Crystal, Case, Method, Remark, ¹⁷O quadrupolar coupling constant C_Q [MHz]
amorphous form of InGaZnO4, "O atom (bonded to 1 In, 1 Ga and 1 Zn; 3.22 Å from the defect) at interstitial H (charge +1; as a hydroxyl; nearest metals In at 2.6 Å, In at 2.6 Å, In at 2.8 Å, Ga at 3.3 Å and In at 3.3 Å)", LAK on r²SCAN geometries, such values missed their lab check; a learned potential made the glass, 3.98